Calculated properties

When a freestanding sheet of TiSnS₄ is calculated with DFT (LDA), the electronic DOS in a window of about ±0.2 eV centered on the Fermi energy is 0.157 states/eV per atom. We ran SCAN on Hf₃Nb₂N₅ in R-3m, no. 166 (pressure: 6 GPa) and found that its electronic DOS in a window of about ±0.2 eV centered on the Fermi energy is 0.327 states/eV per atom. When zirconium diselenide in P-3m1, no. 164 (fixed PtSe₂ cell) is calculated with DFT (LDA), the electronic DOS in a window of about ±0.2 eV centered on the Fermi energy is 0.211 states/eV per atom and the mean carrier speed at the Fermi energy is 4.191 10⁵ m/s. We ran DFT-PBEsol on Cs in Im-3m and found that its electronic DOS in a window of about ±0.2 eV centered on the Fermi energy is 1.274 states/eV per atom and its mean carrier speed at the Fermi energy is 5.332 10⁵ m/s.